Simulation summary

crystal; space group; system; observed; method; remark; result
Ni; Fm-3m; -; shear modulus 80 GPa, Young's modulus 207 GPa (fcc, average); r²SCAN+rVV10; -; "shear modulus 113 GPa; Young's modulus 290 GPa"
As3 Ga5 Te3; Pmm2; -; -; DFT-HSE06; -; "calculated least direct gap 0.43 eV; calculated band gap with spin-orbit coupling 0.38 eV"
Pd4Cu5Si; P-1; (02-1) surface; -; DFT-r2SCAN; -; work function 4.9 eV
CuSbTe; C2/m; (100) surface; -; r²SCAN+rVV10; -; surface energy 0.2 J/m²
CaGe2O5; P-1; -; -; r²SCAN+rVV10; -; bulk modulus 143 GPa
MgS; F-43m; -; -; r²SCAN+rVV10; -; "hole self-trapping energy 0.20 eV; depth of the self-trapped hole's level 0.81 eV"
O8 Sn1 Zr3; P-43m; (1 1 1) surface plane; -; DFT-r2SCAN; with the H2O split; adsorption energy of H2O -1.94 eV
NaMgBO3; C2/c; -; -; DFT-HSE06; -; formation energy -2.5 eV per atom